First-principles data

According to r2SCAN+rVV10, SiH3(NSi2H6) adsorbed on a full inhibitor layer of butanethiol (bound by BuSH → C4H9S* + ½ H2; 6.1 per nm²) on bare Cu(111) surface (1.48 nm² cell) has a shortest distance from the molecule's Si to an inhibitor's H of 2.99 angstrom, a z(Si, precursor) − z(top heavy atom, undisturbed layer) of 3.5 angstrom and a net Bader charge on the adsorbed molecule of 0.01 e. At the r2SCAN+rVV10 level, tris(dimethylamino)silane adsorbed on a full inhibitor layer of aniline (bound by aniline → C6H6N* + ½ H2; 2.7 per nm²) on bare W(110) surface (1.48 nm² cell) shows a shortest distance from the molecule's Si to an inhibitor's H of 2.94 angstrom, a z(Si, precursor) − z(top heavy atom, undisturbed layer) of 0.6 angstrom and a net Bader charge on the adsorbed molecule of 0.00 e. At the r2SCAN+rVV10 level, SiH2I2 adsorbed on a full inhibitor layer of (dimethylamino)trimethylsilane (bound by SiMe3(NMe2) + H* → SiC3H9* + C2H7N; 2.8 per nm²) on amorphous SiO2 surface bearing 4.1 OH groups per nm² (1.45 nm² cell) (remark: one patch of a glass that a learned potential made; the slab has a lower form) shows a shortest distance from the molecule's Si to an inhibitor's H of 3.02 angstrom, a z(Si, precursor) − z(top heavy atom, undisturbed layer) of 0.7 angstrom and a net Bader charge on the adsorbed molecule of 0.03 e.